Calculated properties

LAK on r2SCAN geometries gives an O atom (bonded to 1 In and 2 Ga; 2.78 Å from the defect) at an O vacancy (charge 0; the missing O was bonded to 2 In and 1 Ga; nearest metals In at 1.3 Å, In at 1.8 Å, Ga at 2.9 Å, Zn at 3.3 Å and Zn at 3.5 Å) in a-InGaZnO (In:Ga:Zn = 1:3:2) (remark: such values missed their lab check; a learned potential made the glass) an electric quadrupole coupling constant C_Q of the O-17 nucleus of 5.35 MHz.

HSE06 gives an Al self-interstitial in AlN (spin-polarized, total moment 0 μB at charge state +3 and 1 μB at charge state +2, not the lowest-energy structure but a metastable one at charge state +2) (remark: one charge is never the lowest (negative U); one vibration describes it poorly; from an extrapolated curve; such barriers missed their lab check, and real ones can be far lower) a ΔE_b for electron capture, q = +3 (classical, from potential energy curves along the configuration coordinate) of 0.07 eV, a ΔE_b for e⁻ capture (Marcus), initial charge state +3 of 0.01 eV and a Marcus activation energy for hole capture by the defect in charge state +2 of 0.81 eV.

rev-vdW-DF2 gives the band of the scissor of NH2 bonded to Ga and Hf (mixed with the scissor of NH2 bonded to Ga; one mode per cell) at the reacting site after the step N-H* + HfCl4 → N-HfCl3* + HCl on GaN(10-10) fully covered with Ga–NH2 and N–H groups (one adsorbate per top-layer Ga or N) (cell area 1.0 nm²) (remark: the product may have lower forms) a harmonic frequency ω of 1506 cm⁻¹.

PBEsol on rescaled r2SCAN geometries predicts that N bound to the Si vacancy in TiSi2 in Cmcm (energetically preferred Si site, 3 Si and 2 Ti around N, vacancy creation energy counted, N supplied by N2 gas, removed Si transferred to its elemental reservoir) (remark: not checked against measurements) has an E_sol (no ZPE) of 1.47 eV and a ZPE-corrected solution energy (ZPE from r2SCAN) of 1.50 eV.